DFT results

tetragonal LaSi2 (space group #141), random distribution of La on the Si sublattice, defect-to-lattice-site ratio 6.2:100, corresponding to 9% of the silicon positions by DFT-PBEsol (remark: from only two cells; the lattice partly rebuilt itself on relaxing; a cell changed shape, which a film might not allow) => typical La–La nearest-neighbor distance 3.44 angstrom, typical interatomic distance from lanthanum to the closest silicon atom 3.04 angstrom, typical Si–Si nearest-neighbor distance 2.40 angstrom